DFT results

- clean C54-TiSi$_2$(001) with adsorbed SiH$_2$, coverage 0.64 per nm², intact: r²SCAN+rVV10 (remark: the thin slab distorts; the surface is metastable, as it has a lower form) shortest bond from adsorbate Si to surface Ti 2.65 Å, shortest bond from adsorbate Si to surface Si 2.28 Å, shortest bond from adsorbate H to surface Ti 1.93 Å, largest change in Si-H bond length on adsorption 0.123 Å
- SiH4 adsorbed on bare TiN(111), ending in Ti, coverage 1.08 per nm², reacted: split into SiH2 (on Ti) and 2 × H (on Ti), 2 Si-H bonds opened: r²SCAN+rVV10 (remark: the slab's magnetism is unchecked; the slab's magnetism is probably much exaggerated) shortest bond from adsorbate Si to surface Ti 2.45 Å, shortest bond from adsorbate H to surface Ti 1.86 Å
- SiH$_2$Cl$_2$/Ti(0001), clean surface, coverage 0.84 per nm², reacted: split into SiH (on Ti), H (on Ti) and 2 × Cl (on Ti), 1 Si-H and 2 Si-Cl bonds opened: r²SCAN+rVV10 (remark: the slab's magnetism is unchecked; the slab's magnetism is probably much exaggerated) shortest bond from adsorbate Si to surface Ti 2.49 Å, shortest bond from adsorbate Cl to surface Ti 2.47 Å, shortest bond from adsorbate H to surface Ti 1.95 Å
- SiHCl adsorbed on the Si/Ti termination of Ti$_5$Si$_3$(0001): rev-vdW-DF2 (remark: the program warned about an electronic state) shortest bond from adsorbate Si to surface Ti 2.43 Å, shortest bond from adsorbate H to surface Ti 2.02 Å, shortest bond from adsorbate Cl to surface Ti 2.49 Å, Si-H bond length within the adsorbate 1.58 Å, Si-Cl bond length within the adsorbate 2.26 Å
- Si$_2$H$_6$ bound to the Si-terminated (210) face of TiSi (unit cell with b < c < a): rev-vdW-DF2 (remark: an adsorbate has partly split) shortest bond from adsorbate Si to surface Ti 2.69 Å, shortest bond from adsorbate Si to surface Si 2.83 Å, shortest bond from adsorbate H to surface Ti 1.87 Å, longest Si-H bond length within the adsorbate 1.61 Å, Si-Si bond length within the adsorbate 2.69 Å